Calculated properties

With BEEF-vdW on rev-vdW-DF2 geometries, we obtain for an ordered monolayer of the sulfonic acid C4H10O3S (R-SO3H → RSO3* + H*, R = butyl, H* on a surface anion) on bare tetragonal SrTiO3(001), SrO-ended (remark: not checked against measurements; a small difference, which magnifies errors) a reaction energy per added molecule (on going from 2.20 to 3.30 per nm², negative if favourable) of -2.6 eV and a reaction energy per added molecule (on going from 3.30 to 4.95 per nm², negative if favourable) of -1.2 eV. With LC-ωPBE-D3(BJ)/SMD//B3LYP-D4, we obtain for hydrolysis of the Ta–O bond in the Ta2O5 cluster model TaO(OH)2-OTaO(OH)2 by H2O in aqueous solution (hydrolysis in pure water, 4 additional explicit water molecules) (remark: this method missed its lab check; the change with temperature is unreliable; the metal has fewer neighbors than in many solids, so may react far more easily than its film; the metal may hold too few waters; ωB97M-V's barriers on metals are below measured ones; forms with a further bridge, which can be much lower, were left out) a log10 of the Eyring rate per bond in s⁻¹ (80 °C, in pure water) of 3.0 and a log10 of the Eyring rate per bond in s⁻¹ (160 °C, in pure water) of 4.7. With optB88-vdW//rev-vdW-DF2, we obtain for the reaction WF6* → WF5* + F* on Si-terminated tetragonal WSi2(112) precovered with 7.2 H per nm² (1.24 nm² cell) (remark: the same calculation in rev-vdW-DF2 missed its lab check on clean surfaces' barriers; the layer rearranges into a higher form than its reference, and a lower one may exist; only an estimate, as no saddle converged) an activation barrier from the adsorbed reactant of 0.42 eV. With HSE06 on r2SCAN+rVV10 geometries, we obtain for polar orthorhombic (Pca21) Hf0.5Zr0.5O2 with N on 3.12% of the anion sites and compensating vacancies on 1.56% of the O sites ((111) film, 0% biaxial strain, Hf16Zr16O61N2 SQS cell, homogeneous polarization switching via Pbcm with O crossing the cation planes) a computed band gap (at the transition state) of 4.12 eV. Calculations on an O atom (neighbours Ga at 1.82 Å (which has 4 O), Ga at 1.84 Å (4 O); 3.78 Å from the defect) at an O vacancy (charge 0; the missing O was bonded to 2 In and 1 Ga; nearest metals In at 1.6 Å, Ga at 1.8 Å, In at 2.7 Å, Ga at 3.0 Å and Ga at 3.3 Å) in amorphous InGaO_x (In/Ga = 1/2) with r2SCAN ΔSCF (remark: not checked against measurements; a learned potential made the glass) yield a core-level O 1s binding-energy shift (relative to its element's mean in the defect-free film) of -0.22 eV. Calculations on a magnesium–yttrium defect pair (Mg_Hf–Y_Zr) in ordered Hf0.5Zr0.5O2 (Pc) (chemically ordered alloy, most stable configuration at every charge state) with DD-r2SCAN (remark: the pair may not be bound; not checked against measurements) yield a lowest principal value of the elastic dipole (positive if it expands the crystal) (charge -3, Fermi level at the valence band top) of 6.6 eV, a middle principal value of the elastic dipole (positive if it expands the crystal) (charge -3, Fermi level at the valence band top) of 17.0 eV and a highest principal value of the elastic dipole (positive if it expands the crystal) (charge -3, Fermi level at the valence band top) of 19.5 eV. With r2SCAN+rVV10, we obtain for the reaction Si-C + CH3OH → Si-OCH3 + H-C of one molecule with one Si-C bond in a-SiBCN containing 8 at.% H (Si28B24N54C8H10 cell) (before reaction, with the molecule sitting by one 1.81 Å bond taken as typical, where the attacked silicon bonds to 2 N and 2 C and the departing carbon to 2 B and 2 Si, making angles of 81°, 104° and 132° with the bond) (remark: the glass is a bond-switching model) a Bader charge of the attacked Si of 2.94 e, a Bader charge of the leaving C of -2.72 e, a Bader charge of the molecule's O of -1.20 e and a Bader charge of the transferred H of 0.63 e. Calculations on the reaction OH* + MeOH → OMe* + H2O (surface group's replacement) on hydroxylated rutile SnO2(110) with terminal OH at 4.7 nm⁻² and bridging OH at 4.7 nm⁻² (surface cell area 1.29 nm²) with r2SCAN+rVV10 (remark: sensitive to the slab's thickness) yield a length of the new Sn-O bond in the product of 2.03 Å.